Simulation summary

- C3HBN (P-3m1): r2SCAN+rVV10 energy of formation -0.48 eV/atom
- monoclinic Ca3LaZrNb3O12 (Pc, No. 7): DFT (r2SCAN) bulk modulus 170 GPa
- hexagonal Fe6In7GaO21 (P63/m, No. 176): r2SCAN+U density 6.22 g/cm³, energy above competing phases 10 meV/atom
- TeS2 (C2): r2SCAN+rVV10 volume 27.0 Å³/atom
- Fe7Al4Ge6 (Im-3m): DFT (r2SCAN) shear modulus 75 GPa, Young's modulus 190 GPa
- orthorhombic Co2RhSb3 (Pmn21, No. 31): r2SCAN+rVV10 computed band gap 0.00 eV
- trigonal BaSrZrO4 (P-31m, No. 162): DFT (r2SCAN) net moment 0.00 μB/atom
- triclinic Al2Ti3O5 (P1, No. 1): r2SCAN+U (remark: the magnetic order is undecided) largest atomic moment 0.92 μB, magnetisation 0.07 T, size of the spin polarisation at Fermi level 45 %